Computed values

transition-state theory on ωB97M-V//r²SCAN+rVV10 predicts that the reaction O-H* + MoO2Cl2 → O-MoO2Cl* + HCl at a full inhibitor layer of aniline (bound by aniline + OH* → C6H6N* + H2O; 3.4 per nm²) on amorphous SiO₂ with 4.1 OH/nm² (1.45 nm² cell, gas at 10 Pa) (remark: not checked against measurements; one patch of a glass that a learned potential made; the slab has a lower form; with estimated vibrations) has a log10 of the net rate per site in s⁻¹, ignoring competing reactions (250 °C) of -11.0, a log10 of the net rate per site in s⁻¹, ignoring competing reactions (400 °C) of -8.6 and a log10 of the net rate per site in s⁻¹, ignoring competing reactions (550 °C) of -7.1.